DFT results

hydroxylated rutile SnO2(110), with 4.7 terminal OH and 4.7 bridging OH per nm², after adsorbing 4.7 HF per nm², 1.29 nm² surface cell by HSE06//r²SCAN+rVV10 (remark: sensitive to the slab's thickness) => shift of the vacuum level from the unmodified surface, relative to the potential deep in the slab -0.10 eV
bare Cu(111), reaction PhPO3H2 → C6H6O3P* + H* (by O-H scission; PhPO3H2 = phenylphosphonic acid), 0.88 nm² cell, gas at 10 Pa by transition-state theory on r²SCAN+rVV10 (remark: this method missed its lab check on sticking probabilities) => Arrhenius activation energy for reaction from the adsorbed state (250 °C) 0.34 eV, log10 of the frequency factor for reaction of the adsorbed molecule in s⁻¹ at 250 °C 13.0, log k (base 10, k in s⁻¹) for the surface reaction from the adsorbed state at 250 °C 9.7, log kb (base 10, backward reaction, s⁻¹) at 250 °C 3.8, log10 of the reactive sticking probability at 250 °C 0.0
CsCl-structured IrAl(110) with a thin SiO2 capping layer made by melt-quenching, layer atom density 38 per nm², sample mean (N = 2), simulation cell area 101 Å² by r2SCAN (remark: a learned potential made the layer) => average interfacial Al-O bond length (added atoms to substrate) 1.87 Å, average interfacial Al-Si bond length (added atoms to substrate) 2.71 Å, average interfacial Ir-O bond length (added atoms to substrate) 2.25 Å, average interfacial Ir-Si bond length (added atoms to substrate) 2.35 Å
gaseous MoCl2(NCMe)2⁻, quartet, anion of: bis(acetonitrile)dichloromolybdenum by ωB97X-D3(BJ) (remark: a ground state's spin is unsure; the ion is at best metastable) => center–ligand internuclear distance R(Mo–Cl) 2.462 Å, center–ligand internuclear distance R(Mo–N) 2.061 Å, θ_Cl-Mo-Cl 180 deg, angle subtended at Mo by Cl and N 90 deg, θ_N-Mo-N 180 deg
indium phosphide (No. 216), under (111)[11-2] shear, all other stress components relaxed by HSE06 on r²SCAN geometries (remark: on a coarse k-mesh that may miss the band edges) => band gap at the r2SCAN maximum stress 0.00 eV
Si(111), with one F on each top Si atom, etch step (*Si)3Si• + HBr(g) → (*Si)3SiBr + H(g) (the dangling bond taking Br from HBr), 1.15 nm² cell by HSE06-D3(BJ)//r²SCAN+rVV10 with a CCSD(T) cluster correction (remark: not checked against measurements) => ΔE_ads before reaction (negative if bound) -0.26 eV, energy of reaction between the separated reactants and the separated products 0.27 eV, energy of the adsorbed products relative to the separated reactants, before desorption 0.27 eV, product desorption energy -0.01 eV
HCl adsorbed on Mo(321) by detailed balance with unit sticking on r²SCAN+rVV10//rev-vdW-DF2 (remark: the same calculation in rev-vdW-DF2 missed its lab check on binding energies; some starts fell apart, so it may be short-lived) => log10 of the thermal desorption rate constant k_des in s⁻¹ at 200 °C 9.4, log10 of the thermal desorption rate constant k_des in s⁻¹ at 300 °C 10.2, log10 of the thermal desorption rate constant k_des in s⁻¹ at 400 °C 10.8
ferroelectric lithium niobate, point defect Mo_i by r²SCAN with HSE06 band edges (remark: a lower state may be missing; a further charge may be stable; the guest may have taken a host atom's site) => most positive stable charge 6 e
gas-phase reaction HfCl3(OiPr) → HfCl3 + OiPr by a collision-limit estimate on PBE0-D3(BJ) (remark: not checked against measurements) => log10(k∞,max/s⁻¹) at 200 °C -37.2, log10(k∞,max/s⁻¹) at 300 °C -27.4, log10(k∞,max/s⁻¹) at 400 °C -20.6
the gas-phase reaction Ir(allyl)(cod) + NH3 → Ir(NH2)(cod) + propene, cod: 1,5-cyclooctadiene by PBE0-D3(BJ) (remark: not checked against measurements; a species has a lower, rearranged form) => enthalpy of reaction at 298 K 110.2 kJ/mol, reaction entropy at 298 K and 1 bar 45 J/(mol K)
hcp Ti(0001)/fcc Ir(111) interface, lower crystal first, 13:16 ratio of surface cells, max. strain 1.4%, 14° between close-packed directions of adjacent crystals by r2SCAN (remark: this method missed its lab check; an idealized interface) => adhesion work of Ir atop Ti 5.62 J/m2
cluster of 3 Pt atoms on TiN(111) where the next N layer is replaced in full by NH, lowest-energy isomer identified, without surface reaction by PBEsol (remark: the same calculation in r2SCAN+rVV10 missed its lab check; rests on an intact structure that is metastable against reacting with the surface; the program warned about an electronic state; an idealized termination) => energy released per atom on forming the adsorbed cluster from free gas-phase atoms (positive if exothermic) 3.79 eV
bare ruthenium(0001), bis(ethylcyclopentadienyl)ruthenium adsorbed on a full inhibitor layer of CF3COOH (bound by CF3COOH → C2O2F3* + ½ H2; 6.3 per nm²), 1.57 nm² supercell by transition-state theory on r²SCAN+rVV10 (remark: not checked against measurements; with estimated vibrations) => Ea(molecular desorption, 250 °C) in the Arrhenius rate law 0.74 eV, log10 of the pre-exponential for desorption of the adsorbed molecule without reaction, in s⁻¹, at 250 °C 18.2, log10 of the rate constant for non-dissociative desorption in s⁻¹ at 150 °C 9.5, log10 of the rate constant for non-dissociative desorption in s⁻¹ at 250 °C 11.2, log10 of the rate constant for non-dissociative desorption in s⁻¹ at 350 °C 12.3
gas-phase ion-pair formation e⁻ + PMe2(OtBu) → PMe2⁻ + OtBu⁺ (rearranged) + e⁻ by r²SCAN-D4//ωB97X-D3(BJ) (remark: not checked against measurements) => thermochemical threshold at 0 K 8.85 eV
unsupported (010) thin film of β-phase (C2/m) Ga2O3 with a thickness of 10 cation layers, Miller indices refer to a 12.2 × 3.0 × 5.8 Å cell, 2 O per 69 Å² cell on each surface replaced by 2 F each by r²SCAN+rVV10 (remark: not checked against measurements) => distance between cation planes 7 and 8, counting from the side with the higher vacuum potential 1.500 Å, distance between cation planes 8 and 9, counting from the side with the higher vacuum potential 1.589 Å, distance between cation planes 9 and 10, counting from the side with the higher vacuum potential 1.388 Å
the gas-phase dissociative ionization e⁻ + SnMe3F → SnMe3⁺ + F + 2 e⁻ by ωB97M-V//ωB97X-D3(BJ) (remark: not checked against measurements) => thermochemical threshold at 0 K 11.64 eV
In-Ga-O in the amorphous phase (In:Ga at. ratio 1:2), O atom (bonded to 3 Ga; 2.53 Å from the defect) at interstitial H (charge +1; as a hydroxyl; nearest metals Ga at 2.5 Å, Ga at 2.5 Å, Ga at 2.7 Å, Ga at 3.3 Å and Ga at 3.5 Å) by HSE06 on r²SCAN geometries (remark: such values missed their lab check; a learned potential made the glass) => ¹⁷O quadrupole coupling C_Q (eQV_zz/h) 6.06 MHz
the gas-phase dissociative electron attachment e⁻ + ZrCl → Zr⁻ + Cl by CCSD(T)//ωB97X-D3(BJ) (remark: not checked against measurements; a ground state's spin is unsure; an atom's spin-orbit lowering may be too small) => thermochemical threshold at 0 K 4.17 eV
(101)-oriented alpha-cristobalite SiO2 with 4.9 Q3 Si-OH surface sites per nm², band of the O-H stretch of weakly hydrogen-bonded OH bonded to Si (the higher in wavenumber of 2 such; 4 modes per cell) at the reacting site after the step O-H* + MoOCl4 → O-MoOCl3* + HCl, cell area 1.6 nm² by rev-vdW-DF2 (remark: the product may have lower forms) => average length of the stretching bonds 0.975 Å
hexagonal gallium nitride, Ge_Ga-V_Ga pair, charge -1, spin 1/2, about Cs symmetry, nucleus: Ga with 4 N at 1.95 to 1.96 Å, 2.94 Å from the atom with the most spin by DD-PBE0 on HSE06 geometries (remark: the isotropic part lacks core polarization) => ⁶⁹Ga isotropic hyperfine coupling -6.36 MHz, Ga-69 dipolar hyperfine constant A_dip (A∥ = A_iso + 2A_dip) 0.31 MHz
zinc-blende-type GaN alloyed with Zn and Hf at cation fractions of 12.5% and 12.5%, respectively, stress-free, Ga36Zn6Hf6N48 SQS supercell, one configuration by HSE06 on r²SCAN+rVV10 geometries (remark: not checked against measurements) => E − Ewz 8.8 meV per formula unit
Co/Si-terminated CoSi2(110) with one outermost Co atom replaced by P by BEEF-vdW on rescaled rev-vdW-DF2 geometries (remark: the same calculation in rev-vdW-DF2 missed its lab check on pure metals) => reaction energy for substituting P for Co, consuming PH3(g) and releasing 3/2 H2(g) and ferromagnetic Co(s) 0.08 eV, energy of the impurity at this site relative to the same kind of site 3.8 Å deep (negative means more stable here) -1.38 eV
thermal ALD of TaN on N-terminated ε-TaN(10-11) from TaCl5, then (CH3)3CNH2, doses: 10 Pa for 2 s then 100 Pa for 10 s, with 5 s purges by a mean-field microkinetic model on optB88-vdW//rev-vdW-DF2 (worse than guessing on published processes) (remark: this model missed its lab check; the model lacks some of a nitride's states, so a lack of growth may be false; no growth of TaN, with solid C favoured; that may be false, as this functional puts deposition too far uphill; not yet steady) => net N loading per cycle at T = 400 °C -0.011 atoms/nm², net Ta loading per cycle at T = 400 °C -0.011 atoms/nm²
the gas-phase reaction Pt(acac)2 → Pt(acac)(CH3) + CH3C(O)CHCO, acac: acetylacetonate by transition-state theory on r²SCAN-D4//PBE0-D3(BJ) with Lindemann falloff (remark: the same calculation in ωB97M-V missed its lab check on main-group rates; the saddle lies below the separated products; a bond opens before this saddle, over an unknown barrier) => log10 of the upper limit to the rate constant in s⁻¹ at 300 °C in 100 Pa of N2 -5.8
non-crystalline In–Ga–Zn oxide with [In]:[Ga]:[Zn] = 1:1:2, O atom (bonded to 1 Ga and 3 Zn; 3.04 Å from the defect) at interstitial H (charge -1; as a hydroxyl; nearest metals Zn at 2.5 Å, Zn at 2.5 Å, Zn at 2.6 Å, Ga at 2.7 Å and In at 2.8 Å) by r2SCAN (remark: such values missed their lab check; a learned potential made the glass; metals trap two of the electrons, and in HSE06 such forms are almost never as stable as charge +1; includes a lasting rearrangement of the glass) => ¹⁷O quadrupole coupling C_Q (eQV_zz/h) -1.68 MHz, EFG asymmetry parameter η 0.52
periodic stack of TiO2 and SnO2 (100) layers sharing one rutile lattice, 2 and 1 cation planes in turn, stress-free, space group Pnn2, the ideal rutile cell's axes by PBEsol on r²SCAN+rVV10 geometries (remark: not checked against measurements; the rutile cell can't hold a distortion that may lower it) => ⟨Z*aa⟩ of O -2.67 e, average Z*bb(O) -2.73 e, avg. O Born effective charge (BEC, cc component) -3.18 e
reaction [La(HO2)(H2O)7]²⁺ + HO2⁻ ⇌ [La(HO2)2(H2O)5]⁺ + 2 H2O in aqueous solution, ligand, in any protonation state: peroxide by ωB97M-V/SMD//B3LYP-D4 with 12 explicit outer waters (remark: this method missed its lab check; the method's mean absolute error on like measurements is 1.8 log units) => log10 of the stability constant at 25 °C 1.4, ΔrG° at 25 °C -7.9 kJ/mol
glassy Al2O3, reaction Al-O + H2S → Al-SH + H-O of one molecule with one Al-O bond, product of attack at the Al of one AlO4 unit, on a typical 1.75 Å bond whose leaving O was shared by 3 Al at 123° and 132° to it by r²SCAN+rVV10 (remark: a learned potential made the glass; other bonds change too; the attacked bond doesn't fully break) => internuclear distance r between the attacked aluminum and the leaving oxygen 1.86 Å, Al–S distance (attacked atom to the molecule's S) 2.66 Å, separation of the migrating hydrogen from the molecule-derived sulfur 4.05 Å, distance between the leaving O and the transferred H 0.97 Å
non-crystalline In–Ga–Zn oxide with [In]:[Ga]:[Zn] = 1:3:2, O atom (neighbours Ga at 1.88 Å (which has 3 O), Ga at 1.88 Å (4 O), Zn at 1.96 Å (4 O); 2.75 Å from the defect) at an O vacancy (charge +1; the missing O was bonded to 3 In and 1 Ga; nearest metals Ga at 1.8 Å, In at 2.4 Å, In at 2.5 Å, In at 2.6 Å and Zn at 3.0 Å) by r2SCAN (remark: a learned potential made the glass; this form is never the stable one in HSE06) => l = 0 component of the spin population in the atom's PAW augmentation sphere 0.008 electrons, p-orbital spin population in the atom's PAW sphere 0.045 electrons
anatase (titanium dioxide), point defect Cl_i, most stable configuration on the diffusion path by HSE06 (remark: a rival form or path lies close; not checked against measurements) => relaxation volume of the defect with charge -1, electron chemical potential at the VBM 17.3 Å³, Ω_rel for q = -1 with EF at the conduction-band minimum 17.5 Å³
hydroxylated monoclinic ZrO2(-111) with 4.5 bridging OH nm⁻², reaction C4H12NSi* + H2O → C4H13NOSi + H* at a full inhibitor layer of bis(dimethylamino)dimethylsilane (bound by SiMe2(NMe2)2 + H* → SiC4H12N* + C2H7N; 2.3 per nm²), 1.33 nm² supercell, gas pressure 10 Pa by transition-state theory on HSE06-D3(BJ)//r²SCAN+rVV10 (remark: r2SCAN+rVV10 missed its lab check on layers' densities and losses; a higher saddle may lie on the way; with estimated vibrations) => log10 of the site-normalised net rate (s⁻¹) at 150 °C, parallel reactions not considered -7.2, log10 of the site-normalised net rate (s⁻¹) at 250 °C, parallel reactions not considered -5.2, log10 of the site-normalised net rate (s⁻¹) at 350 °C, parallel reactions not considered -4.3, log10 of the site-normalised net rate (s⁻¹) at 450 °C, parallel reactions not considered -3.7
aqueous conversion of [Zn(C6H5O)(H2O)5]⁺ (octahedral, singlet, ligand bound by 1 phenolic O) to [Zn(C6H5O)(H2O)4]⁺ (trigonal bipyramidal, singlet, ligand bound by 1 phenolic O), balanced by liquid water; ligand, in any protonation state: phenolate by LC-ωPBE-D3(BJ)/SMD//B3LYP-D4 with no outer waters (remark: not checked against measurements) => standard free energy change ΔG° at 25 °C -3.6 kJ/mol